First-principles data

Q: What does PBE0-D3(BJ) give for gaseous Y(NHMe)3?
A: The permanent dipole moment is 0.53 D, the HOMO eigenvalue is -5.75 eV, the theoretical H-L gap is 4.64 eV, the zero-point vibrational correction is 415.4 kJ/mol, the S° at T = 298 K is 464 J/(mol K) and the strongest infrared absorption peak, harmonic wavenumber is 2975 cm-1.

Q: What does scalar-relativistic r2SCAN give for an isolated system of one neutral fluorine atom and one neutral tantalum atom (lowest-energy state found, μ > 0 for Ta(δ+) polarity)?
A: The dipole moment μ at an interatomic distance of 0.5 Å is 1.37 D, the dipole moment μ at an interatomic distance of 0.6 Å is 0.86 D, the dipole moment μ at an interatomic distance of 0.7 Å is -0.16 D, the dipole moment μ at an interatomic distance of 0.8 Å is -4.17 D, the dipole moment μ at an interatomic distance of 0.9 Å is -4.62 D and the dipole moment μ at an interatomic distance of 1 Å is -3.74 D.